Formula, Space group, Theory, Electronic density of states near the Fermi level (within about 0.4 eV) [states/eV per atom]
tetragonal Nb2WCrN2, P4mm, r2SCAN, 0.321
monoclinic ordered SnS0.5Te1.5, P2/m, PBE+D3(BJ), 0.503